Simulation summary

Within rev-vdW-DF2, BeI2 in I41/acd is found to have a calculated smallest valence-to-conduction band separation at the same k-point of 3.84 eV.